Calculated properties

We ran r²SCAN on a two-dimensional (2D) nanosheet of Zr2S3Se (biaxial in-plane strain ε = +0.8%) (remark: doubtful) and found that its electron effective mass is 3.31 m_e.
When NaAg3I4 (P-43m) (+1.5% biaxial strain in the (001) plane, other dimensions held) is calculated with GGA-PBEsol, the electron effective mass is 0.21 m_e.
We ran GGA-PBEsol on BST 50/50 (Fm-3m) (+1% (001) biaxial strain) and found that its electron effective mass is 0.57 m_e.
When Ca2BVO6 (R3) is calculated with GGA-PBEsol, the electron effective mass is 4.59 m_e.
When NbTaLi2O6 (C2) (uniaxially strained by +3.6% along [010]) is calculated with GGA-PBEsol (remark: doubtful), the electron effective mass is 2.27 m_e.
We ran PBE+D3(BJ)+SOC on RbSnBr3 (Pm-3m) (+1% biaxial strain in the (111) plane) (remark: doubtful: the gap is so narrow that the bands may be inverted) and found that its electron effective mass is 0.07 m_e.
We ran GGA-PBEsol on a two-dimensional (2D) nanosheet of BiSrSe2F (in the SrBiS2F lattice) and found that its electron effective mass is 0.15 m_e.
We ran GGA-PBEsol on HfSi5N8 (Pm) (+3.6% (001) biaxial strain) (remark: doubtful) and found that its electron effective mass is 0.60 m_e.
We ran GGA-PBE on GaAlCu2O4 (P-3m1) and found that its electron effective mass is 0.51 m_e.
When LaTlAsCl (R3m) is calculated with GGA-PBEsol (remark: doubtful), the electron effective mass is 1.79 m_e.
We ran GGA-PBE on TlO4Cl (F-43m) (+0.75% (110) biaxial strain) (remark: doubtful) and found that its electron effective mass is 0.79 m_e.
We ran GGA-PBEsol on YGaN2 (Pmc21) and found that its electron effective mass is 0.24 m_e.
We ran GGA-PBEsol on NiKPS4 (P42/mnm) (+1% (001) biaxial strain) and found that its electron effective mass is 1.12 m_e.
We ran GGA-PBE on Nb2LiNaO6 (R3) (sheared by +4.5% between the [0001] and [11-20] axes) (remark: doubtful) and found that its electron effective mass is 2.37 m_e.
We ran GGA-PBEsol on GaBP2 (P3m1) (remark: doubtful: the gap is so narrow that the bands may be inverted) and found that its electron effective mass is 0.31 m_e.
We ran GGA-PBEsol on pyrite-type ruthenium(IV) sulfide and found that its electron effective mass is 0.34 m_e.
We ran PBEsol+D3(BJ)-ATM on zinc-blende beryllium monosulfide (uniaxially strained by -2% along [001]) and found that its electron effective mass is 0.36 m_e.
When SrSeO4 (F-43m) is calculated with GGA-PBEsol, the electron effective mass is 0.41 m_e.
We ran GGA-PBE on AlBiSc2O6 (R3) and found that its electron effective mass is 0.90 m_e.
When GeSi2 (I-4m2) (+1% uniaxial strain along [001]) is calculated with GGA-PBE, the electron effective mass is 0.28 m_e.
We ran LDA on Sn4Ge4Te9S3 (P1) (-1.5% uniaxial strain along [100]) (remark: doubtful: the gap is so narrow that the bands may be inverted) and found that its electron effective mass is 0.26 m_e.
When ZnCdSe2 (P-4m2) (+1% (001) biaxial strain) is calculated with GGA-PBEsol, the electron effective mass is 0.07 m_e.
We ran LDA on Sc2Bi2Se3Te3 (Cm) and found that its electron effective mass is 0.42 m_e.
We ran r²SCAN on Mg4CBr4 (I4/mmm) and found that its electron effective mass is 0.17 m_e.